{"formula": "the reaction cyclo[C(CH2CH2)CHCHCHCH]* → cyclo[C(CH2CH)CHCHCHCH]* + H* on Ir(100)", "xc": "rev-vdW-DF2", "remark": "this method missed its lab check", "activation energy from the adsorbed reactant [eV]": 0.14}